compound	space group	case	theory	remark	log10 of the vacancy concentration per host atom required to trap 50% of the F at 100 °C	log10 of the vacancy concentration per host atom required to trap 50% of the F at 400 °C	log10 of the vacancy concentration per host atom required to trap 50% of the F at 800 °C
hexagonal tantalum diboride	P6/mmm, no. 191	F trapped at a vacancy of B	r2SCAN+rVV10 on rescaled r2SCAN geometries	not checked against measurements; the real crystal is probably full of vacancies, unlike this ideal one	-25.4	-14.4	-9.3